RhPdAs, thin (100)-oriented layer, about 8 Å thick (on the ordered crystal's own axes) by v2-sregTM => work function Φ 4.64 eV
rhombohedral Pt₂PdGe₄ (11-20) surface (space group R-3m), 4.0 Å film by AM05 => work function Φ 4.44 eV